Simulation summary

We ran HSE06+SOC on the Ge–AlₓGa₁₋ₓAs (x = 0.4375) heterointerface on GaAs(110) (remark: this method failed a lab check: barrier for electrons) and found that its electron barrier from the first layer into the second is 0.334 eV.

We ran r2SCAN+rVV10 with HSE06 band edges on Pm-3m YMg(110) on Pnma YF3(010) (remark: this method failed a lab check: a barrier's change between two metals on one substrate) and found that its electron barrier is 2.64 eV and its hole barrier is 7.67 eV.

When α-MoB(001) on top of stannite Cu₂CdSnTe₄(001) is calculated with r2SCAN+rVV10 (remark: this method failed a lab check: work of separation), the work of separation is 1.34 J/m².

We ran HSE06+SOC on In0.4375Ga0.5625P/In0.75Al0.25P on In0.75Ga0.25P(001) and found that its electron barrier from the first layer into the second is 0.070 eV, its hole barrier from the first layer into the second is 0.245 eV, its theoretical first layer's gap is 1.652 eV and its theoretical second layer's gap is 1.966 eV.

We ran r2SCAN+rVV10 on TiSi₂(010) [Cmcm] on top of cubic ZrRu(110) and found that its work of separation is 3.90 J/m², its shortest distance across is 2.40 Å and its contact potential is 0.97 eV.

When an a-Hf₀.₆Sc₀.₄O₁.₅₄N₀.₁₇/GaN stack is calculated with dielectric-dependent PBE0 (remark: a learned potential made the glass), the theoretical insulator gap is 5.082 eV.

We ran r2SCAN+rVV10 with HSE06 band edges on R-3m Ca2AsI(10-14) on Pm-3m RbAu(110) and found that its valence offset (film less substrate) is -0.63 eV and its conduction offset (film less substrate) is 1.30 eV.

We ran r2SCAN+rVV10 on tetragonal CrO₂(100) on top of TiO₂(100) [P4₂/mnm] (remark: this method failed a lab check: work of separation) and found that its work of separation is 2.55 J/m².

We ran r2SCAN+rVV10 on Cu(111) on WO3(−101) (monoclinic tungsten trioxide structure) and found that its spacing is 1.44 Å.

We ran r²SCAN on the interface between crystalline CdTi and a-HfO₂, interfacial oxygen 2 nm⁻² (remark: a learned potential made the glass) and found that its work function of the parted electrode is 4.125 eV and its unrelaxed work of separation is 3.398 J/m².

When cubic La(110) on top of tetragonal La₂O₂Te(103) is calculated with r2SCAN+rVV10, the shortest distance across is 2.36 Å and the interface dipole is 0.59 eV.

We ran r2SCAN+rVV10 on rhombohedral NiS(112̄0) on top of tetragonal ZnCN₂(110) and found that its shortest distance across is 2.00 Å and its interface dipole is -0.14 eV.